Calculations on substitutional cadmium on the aluminum site in AlGaPSb (No. 156) (Cd doping level: 11.1%) with LDA yield a calculated electronic gap between occupied and empty levels of 0.000 eV.
With GGA-PBE, we obtain for a (110) slab of rock-salt ZrN (film 4.8 angstroms in thickness) (remark: doubtful: it includes the strain energy of another functional's geometry) an E_surf of 2.72 J/m^2.
In experiments on CdSe (P63mc), the electron affinity is 4.95 eV (approximate value). Calculations on a (11-20) slab of cadmoselite (CdSe) (film 8.6 angstroms in thickness) with GGA-PBE yield an EA of 4.17 eV.
Calculations on a thin (001)-oriented layer of TlNa (≈8-Å-thick layer) with revPBE+D3(BJ) yield a vacuum work function of 2.92 eV.
Calculations on a 2D sheet of NbLuSe6 (No. 6) (layer count 1) with vdW-DF-C09 yield a calculated band gap of 0.00 eV.
With PBE+D3, we obtain for a sheet of Ga2TeSe (R3m) (4 layers) (remark: doubtful) an IP of 5.39 eV.
Calculations on substitutional phosphorus on the tellurium site (site 3 of 3) in ordered MoSe0.5Te1.5 (No. 156) (1 of 12 replaced) with rev-vdW-DF2 yield a substitutional energy of 0.36 eV.
Calculations on a thin (111)-oriented layer of NiCu3 (about 8 Å thick, with cobalt in place of the outermost copper) with GGA-PBEsol yield an average nearest-neighbor distance of 2.448 Å, a z_max − z_min of the atomic positions of 6.109 Å and a distance from a substituent to the closest unsubstituted atom of the slab of 2.419 Å.